Calculated properties

When Na2(NO2)(NO3) (C2) is calculated with DFT-r2SCAN, the magnetic moment is 0.0 μB per atom. When Ba2YVO6 (Fm-3m) is calculated with DFT-r2SCAN, the formation energy from the elements is -3.2 eV per atom. We ran DFT-PBEsol on CaCo2Ge2 (I4/mmm) (wavelength: 633, thickness: 10) and found that its minimum principal-axis plasma energy ħω_p,min is 3.32 eV, its reflectance R at λ = 633 nm is 39 %, its −ε1/ε2 at 633 nm is 0.00, its CIELAB L* is 71, its a* (redness/greenness) is -3 and its yellowness (b*) is -7. When SrPb2F6 (P-3m1) is calculated with DFT-r2SCAN, the ρ_calc is 6.71 g/cm³, the energy relative to competing phases is 1 meV per atom and the E_coh is 4.53 eV per atom.